MACE-MPA-0 (machine-learned potential) gives orthorhombic Br1 Cl5 Cs1 Rb1 Tl2 (space group Imm2) (remark: doubtful: the cell and its end members may not have kept one structure) an alloy formation enthalpy from the I4mm parent compounds Cs2Tl2BrCl5 and Rb2Tl2BrCl5 of -0.367 meV per atom.